Rb8SeSTe2 [P2/m] by DFT-r2SCAN => ρ_calc 3.118 g/cm³, mean NN distance 3.466 Å, a-axis length 10.09 Å, lattice constant b 5.827 Å, lattice constant c 10.09 Å, cell angle beta (conventional cell) 109.5 degrees